{"compound": "lutetium copper oxide LuCuO2", "space_group": "R-3m, #166", "method": "vdW-DF-C09", "V/N [Å3/atom]": 14.4}
{"compound": "strontium palladium fluoride SrPdF6", "space_group": "R-3m, #166", "method": "PBEsol", "heat of formation [eV atom⁻¹]": -2.32}
{"compound": "LaIrPd", "space_group": "Imma", "system": "+4.5% biaxial strain in the (001) plane", "method": "r2SCAN", "V/N [Å3/atom]": 19.9}
{"compound": "ordered RbTe0.75Se0.25", "space_group": "Pm, #6", "method": "rMS-RPBEl", "hole effective mass (harmonic mean over directions) [m0]": 0.740}
{"compound": "alpha-GeS", "system": "+1.8% [010]/[001] shear strain", "method": "HSE06", "theoretical energy band gap [eV]": 1.72, "expt.": "unstrained GeS (B16, Pnma): band gap = 1.77 eV"}
{"compound": "Nb2SiC", "space_group": "P6_3/mmc, #194", "method": "r2SCAN-L", "V/N [Å3/atom]": 14.0}
{"compound": "Hf2Rh6C", "space_group": "Fm-3m", "method": "PBEsol+DMFT", "theoretical energy band gap [eV]": 0.00}
{"compound": "Ge3SiC4", "space_group": "Pm", "method": "HSE06", "density of states within about 0.2 eV of the Fermi energy [states/eV per atom]": 0.155}
{"compound": "sodium lithium rhodium hydride Na2LiRhH6", "space_group": "P-3m1, #164", "method": "r2SCAN", "lowest zone-center optical phonon frequency (negative if imaginary) [cm-1]": 135.9}
{"compound": "Rh-Cu-Al compound RhCu3Al6", "space_group": "P3m1, #156", "method": "PBEsol", "V/N [Å3/atom]": 14.7}
{"compound": "hafnium scandium nitride Hf2ScN", "space_group": "R3m, #160", "method": "vdW-DF2", "density of states within about 0.2 eV of the Fermi energy [states/eV per atom]": 0.850, "average v_F [10⁵ m/s]": 2.327}
{"compound": "osmium chloride OsCl4", "space_group": "Cmmm, #65", "system": "biaxial ε_∥ = +1%, (001) plane", "method": "rev-vdW-DF2", "largest single-site spin moment (m_max) [μB]": 1.276, "E_strained − E_unstrained [meV atom⁻¹]": 0.029, "mean in-plane stress σ_∥ (positive = tensile) [GPa]": 0.330}
{"compound": "cotunnite HfO2", "space_group": "Pnma, #62", "system": "biaxial ε_∥ = -1.5%, (001) plane", "method": "mTASK", "conduction-band effective mass [m0]": 0.91}
{"compound": "barium ruthenium bismuth phosphide BaRu2BiP", "space_group": "I4mm, #107", "method": "PBEsol", "density of states within about 0.2 eV of the Fermi energy [states/eV per atom]": 0.480, "modulus of rigidity (Hill average) [GPa]": 33.91, "VRH-averaged elastic modulus E [GPa]": 87.79, "elastic stiffness constant C11 [GPa]": 141.5, "elastic stiffness constant C12 [GPa]": 74.71, "elastic stiffness constant C13 [GPa]": 57.68}
{"compound": "MgAg2SnTe3Se", "space_group": "Ama2, #40", "method": "r2SCAN", "heat of formation [eV atom⁻¹]": -0.42}
{"compound": "Zn2SnGeAs4", "space_group": "Fmm2", "method": "PET-OMat-S (machine-learned potential)", "V/N [Å3/atom]": 24.9}
{"compound": "Au", "system": "-1.2% strain applied along the [110] axis", "method": "HSEsol", "density of states within about 0.2 eV of the Fermi energy [states/eV per atom]": 0.232, "average v_F [10⁵ m/s]": 16.52}
{"compound": "NiGeS2", "space_group": "P4/nmm, #129", "method": "r2SCAN+rVV10", "V/N [Å3/atom]": 18.7}
{"compound": "aluminum cobalt fluoride AlCoF6", "space_group": "R-3, #148", "method": "PET-OMat-S (machine-learned potential)", "B_0 [GPa]": 34}
{"compound": "Rb2MnBr4", "space_group": "I4/mmm", "method": "MACE-MPA-0 (machine-learned potential)", "remark": "not the ground state", "V/N [Å3/atom]": 36.3}
{"compound": "Sc2BC2", "space_group": "I4/mmm, #139", "system": "biaxial ε_∥ = +1.5%, (001) plane", "method": "LDA", "theoretical energy band gap [eV]": 0.00}
{"compound": "molybdenum zirconium sulfide Mo4ZrS10", "space_group": "P-3m1, #164", "method": "rev-vdW-DF2", "theoretical energy band gap [eV]": 0.00}
{"compound": "gold copper oxide Au2Cu2O3", "space_group": "I4_1/amd, #141", "system": "using the Ag2Cu2O3 cell parameters", "method": "r2SCAN", "spin polarization ratio near the Fermi energy [%]": -3.52}
{"compound": "Li-Ni compound Li7Ni2", "space_group": "P-31m, #162", "method": "PBEsol", "heat of formation [eV atom⁻¹]": 0.11}